First-principles data

GGA-PBE gives PtNi<sub>3</sub>GeSi<sub>3</sub> (Pm) (remark: doubtful: it includes the strain energy of another functional's geometry) a formation energy from the elements of -0.47 eV/atom.